Computed values

Ta2NbN3 (P-62c, hexagonal) by DFT (r2SCAN) => length of lattice vector a 5.209 Å, lattice parameter c 5.824 Å, density 12.06 g cm⁻³, mean nearest-neighbour distance 2.079 Å